Computed values

crystal & symmetry & system & method & remark & work function [eV] \\
\hline
BaMn$_{2}$Ge$_{2}$ & I4/mmm & (101) surface plane, 3.8-Å-thick slab & HSE06 & doubtful & 4.3 \\